Simulation summary

- gas-phase dissociative electron attachment e⁻ + Si(OH)2(OEt)2 → Si(OH)2(OEt) + OEt⁻: B2GP-PLYP-D3(BJ)//ωB97X-D3(BJ) (remark: not checked against measurements) thermochemical threshold at 0 K 3.68 eV
- gas-phase dissociative electron attachment e⁻ + InCl2(NMe2) → InCl2 + NMe2⁻: ωB97M-V//ωB97X-D3(BJ) (remark: not checked against measurements) thermochemical threshold at 0 K 1.90 eV
- gas-phase DI process e⁻ + CHF2CF2CH2F → 2e⁻ + CHF2CF2⁺ + CH2F, parent molecule: 1,1,2,2,3-pentafluoropropane: r2SCAN-D4//ωB97X-D3(BJ) thermochemical threshold at 0 K 12.64 eV
- gas-phase DEA reaction GeClBr2 + e⁻ → GeBr2⁻ + Cl: PBE0-D3(BJ)//ωB97X-D3(BJ) (remark: not checked against measurements) thermochemical threshold at 0 K 0.47 eV
- gas-phase dissociative electron attachment e⁻ + ZnCl(OEt) → Zn(OEt)⁻ + Cl: B2GP-PLYP-D3(BJ)//ωB97X-D3(BJ) (remark: not checked against measurements) thermochemical threshold at 0 K 2.77 eV
- gas-phase dissociative ionization e⁻ + RuCp → Ru + Cp⁺ + 2 e⁻: r2SCAN-D4//ωB97X-D3(BJ) (remark: not checked against measurements; an atom's spin-orbit lowering may be too small) thermochemical threshold at 0 K 11.31 eV
- the gas-phase dissociative ionization e⁻ + AsOF2 → AsOF + F⁺ + 2 e⁻: r2SCAN-D4//ωB97X-D3(BJ) (remark: not checked against measurements) thermochemical threshold at 0 K 20.21 eV
- the gas-phase dissociative ionization e⁻ + MoCl(NMe2) → Mo(NMe2) + Cl⁺ + 2 e⁻: PBE0-D3(BJ)//ωB97X-D3(BJ) (remark: not checked against measurements) thermochemical threshold at 0 K 17.53 eV
- gas-phase dissociative ionization e⁻ + Ti(C5Me5)(OMe) → Ti(OMe)⁺ + C5Me5 + 2 e⁻: B2GP-PLYP-D3(BJ)//ωB97X-D3(BJ) (remark: not checked against measurements) thermochemical threshold at 0 K 10.55 eV
- gas-phase ion-pair formation e⁻ + Cu(NEt2) → Cu⁻ + NEt2⁺ (rearranged) + e⁻: ωB97M-V//ωB97X-D3(BJ) (remark: not checked against measurements) thermochemical threshold at 0 K 5.97 eV
- gas-phase dissociative electron attachment e⁻ + IrMe(CO)2 → Ir(CO)2⁻ + CH3: CCSD(T)//ωB97X-D3(BJ) (remark: not checked against measurements) thermochemical threshold at 0 K 0.21 eV
- gas-phase dissociative ionization e⁻ + Mg(OH)(OMe) → Mg(OMe) + OH⁺ + 2 e⁻: B2GP-PLYP-D3(BJ)//ωB97X-D3(BJ) (remark: not checked against measurements) thermochemical threshold at 0 K 17.53 eV
- dissociative electron attachment to gas-phase SnS yielding S⁻ and Sn: PBE0-D3(BJ)//ωB97X-D3(BJ) (remark: not checked against measurements; an atom's spin-orbit lowering may be too small) thermochemical threshold at 0 K 2.74 eV
- gas-phase dissociative ionization e⁻ + AlH3(NCMe) → AlH3 + MeCN⁺ + 2 e⁻, NCMe: acetonitrile: r2SCAN-D4//ωB97X-D3(BJ) (remark: not checked against measurements) thermochemical threshold at 0 K 12.64 eV
- dipolar dissociation (DD) channel e⁻ + AsOBr2 → Br⁻ + [AsOBr]⁺ + e⁻ (gas phase): PBE0-D3(BJ)//ωB97X-D3(BJ) (remark: not checked against measurements) thermochemical threshold at 0 K 8.10 eV
- the gas-phase ion-pair formation e⁻ + Ir(CO)2(NO) → Ir(CO)(NO)⁻ + CO⁺ + e⁻: CCSD(T)//ωB97X-D3(BJ) (remark: not checked against measurements; some of this molecule's thresholds have a large triples correction) thermochemical threshold at 0 K 14.04 eV
- gas-phase DEA reaction C2F5CH2OH + e⁻ → CF3CFCH2OH⁻ + F, parent molecule: 2,2,3,3,3-pentafluoro-1-propanol: PBE0-D3(BJ)//ωB97X-D3(BJ) (remark: not checked against measurements) thermochemical threshold at 0 K 3.18 eV
- the gas-phase ion-pair formation e⁻ + Ti(NH2)4 → Ti(NH2)3⁺ + NH2⁻ + e⁻: ωB97M-V//ωB97X-D3(BJ) (remark: not checked against measurements) thermochemical threshold at 0 K 9.34 eV
- gas-phase dissociative electron attachment e⁻ + OsMe → Os⁻ + CH3: CCSD(T)//ωB97X-D3(BJ) (remark: not checked against measurements) thermochemical threshold at 0 K 1.45 eV
- gas-phase dissociative electron attachment e⁻ + ZrCl(OMe)2 → ZrCl(OMe) + OCH3⁻: B2GP-PLYP-D3(BJ)//ωB97X-D3(BJ) (remark: not checked against measurements; a ground state's spin is unsure) thermochemical threshold at 0 K 3.81 eV
- gas-phase EI fragmentation O3 + e⁻ → [O2]⁺ + O + 2e⁻, parent molecule: ozone: PBE0-D3(BJ)//ωB97X-D3(BJ) thermochemical threshold at 0 K 13.09 eV
- gas-phase dissociative electron attachment e⁻ + Ta(O)H(OiPr)2 → Ta(O)H(OiPr)⁻ + OiPr: B2GP-PLYP-D3(BJ)//ωB97X-D3(BJ) (remark: not checked against measurements) thermochemical threshold at 0 K 4.59 eV
- the gas-phase ion-pair formation e⁻ + ZnF(NH2) → ZnF⁺ + NH2⁻ + e⁻: CCSD(T)//ωB97X-D3(BJ) (remark: not checked against measurements) thermochemical threshold at 0 K 12.24 eV
- dipolar dissociation (DD) channel e⁻ + SiFBrI → Br⁻ + [SiFI]⁺ + e⁻ (gas phase): CCSD(T)//ωB97X-D3(BJ) (remark: not checked against measurements) thermochemical threshold at 0 K 8.25 eV